Computed values

With LAK on r2SCAN geometries, we obtain for an O atom (bonded to 1 In and 2 Ga; 2.51 Å from the defect) at an O vacancy holding one H (charge +1; as H on metal; the missing O was bonded to 1 In, 2 Ga and 1 Zn; nearest metals Ga at 1.7 Å, In at 2.5 Å, Ga at 2.6 Å, Zn at 2.7 Å and Ga at 3.4 Å) in low-density a-InGaZnO4 model with ρ = 5.53 g·cm⁻³ (remark: such values missed their lab check; a learned potential made the glass) an oxygen-17 quadrupolar coupling C_Q of 5.11 MHz. Calculations on MoCl5 adsorbed on a full inhibitor layer of aniline (bound by aniline → C6H6N* + H*; 1.4 per nm²) on a-SiO2 in the dried state (surface concentration of free OH: 1.4/nm²) with Si sites that are strained and exposed (A = 1.45 nm², P = 10 Pa) with transition-state theory on HSE06-D3(BJ)//r2SCAN+rVV10 (remark: not checked against measurements; one patch of a glass that a learned potential made; the slab has a lower form; with estimated vibrations) yield a log10 θ_mol,eq (fractional, non-reactive) at 400 °C of -6.2.